PBE0-D3(BJ)//ωB97X-D3(BJ) predicts that the gas-phase dissociative ionization e⁻ + MoCl5(SMe) → MoCl4(SMe) + Cl⁺ + 2 e⁻ (remark: not checked against measurements) has a thermochemical reaction threshold ΔE(0 K) of 14.17 eV. CCSD(T)//ωB97X-D3(BJ) gives dissociative electron attachment to gas-phase WO$_2$(NH$_2$)$_2$ producing WO$_2$(NH$_2$)⁻ and NH$_2$ (remark: not checked against measurements) a thermochemical reaction threshold ΔE(0 K) of 2.36 eV. PBE0-D3(BJ)//ωB97X-D3(BJ) predicts that the RuBr⁻ + Cl dissociation channel of electron attachment to an isolated RuClBr molecule (remark: not checked against measurements) has a thermochemical reaction threshold ΔE(0 K) of 2.56 eV. B2GP-PLYP-D3(BJ)//ωB97X-D3(BJ) predicts that dissociative electron ionisation of isolated V(OH)$_4$ (products: V(OH)$_3$, OH⁺, 2 e⁻) (remark: not checked against measurements) has a thermochemical reaction threshold ΔE(0 K) of 16.93 eV. ωB97M-V//ωB97X-D3(BJ) predicts that the gas-phase dissociative electron attachment e⁻ + ZrMeF → ZrF + CH3⁻ (remark: not checked against measurements; a ground state's spin is unsure) has a thermochemical reaction threshold ΔE(0 K) of 2.84 eV. ωB97M-V//ωB97X-D3(BJ) gives the gas-phase ion-pair formation e⁻ + HfCp2H → HfCp2⁺ + H⁻ + e⁻ (remark: not checked against measurements) a thermochemical reaction threshold ΔE(0 K) of 7.91 eV. r2SCAN-D4//ωB97X-D3(BJ) predicts that the ionizing collision of an electron with a free CH$_2$CHO molecule producing C$_2$H$_3$ + O⁺ + 2e (parent molecule: vinoxy radical) (remark: not checked against measurements) has a thermochemical reaction threshold ΔE(0 K) of 19.23 eV. ωB97M-V//ωB97X-D3(BJ) gives the gas-phase dissociative ionization e⁻ + BFCl → BCl⁺ + F + 2 e⁻ (remark: not checked against measurements) a thermochemical reaction threshold ΔE(0 K) of 15.23 eV. r2SCAN-D4//ωB97X-D3(BJ) predicts that the gas-phase dissociative ionization e⁻ + GaMe3(NH3) → GaMe3 + NH3⁺ + 2 e⁻ (remark: not checked against measurements) has a thermochemical reaction threshold ΔE(0 K) of 10.63 eV. PBE0-D3(BJ)//ωB97X-D3(BJ) gives the gas-phase dissociative electron attachment e⁻ + Sb2 → Sb⁻ + Sb (parent molecule: diantimony) (remark: not checked against measurements) a thermochemical reaction threshold ΔE(0 K) of 1.70 eV. ωB97M-V//ωB97X-D3(BJ) predicts that the electron-induced dipolar dissociation of gaseous ZrCl$_2$(OH) into ZrCl$_2$⁺ and OH⁻ (remark: not checked against measurements) has a thermochemical reaction threshold ΔE(0 K) of 11.20 eV. ωB97M-V//ωB97X-D3(BJ) predicts that the gas-phase dissociative ionization e⁻ + AsOCl → AsCl + O⁺ + 2 e⁻ (remark: not checked against measurements) has a thermochemical reaction threshold ΔE(0 K) of 18.91 eV. ωB97M-V//ωB97X-D3(BJ) predicts that the gas-phase ion-pair formation e⁻ + CoCp(OH2) → CoCp⁻ + H2O⁺ + e⁻ (remark: not checked against measurements; a structure keeps a stray imaginary mode) has a thermochemical reaction threshold ΔE(0 K) of 12.63 eV. ωB97M-V//ωB97X-D3(BJ) gives dissociative electron attachment to gas-phase SiH$_3$(OAc) producing SiH$_3$⁻ and OAc (remark: not checked against measurements) a thermochemical reaction threshold ΔE(0 K) of 3.51 eV. ωB97M-V//ωB97X-D3(BJ) gives the gas-phase electron-impact dissociative ionization e + Bi(OH)3 → Bi(OH)2⁺ + OH + 2e (remark: not checked against measurements) a thermochemical reaction threshold ΔE(0 K) of 10.88 eV. PBE0-D3(BJ)//ωB97X-D3(BJ) gives the gas-phase dissociative electron attachment e⁻ + TiCl2(NMe2) → TiCl(NMe2)⁻ + Cl (remark: not checked against measurements; a ground state's spin is unsure) a thermochemical reaction threshold ΔE(0 K) of 4.28 eV.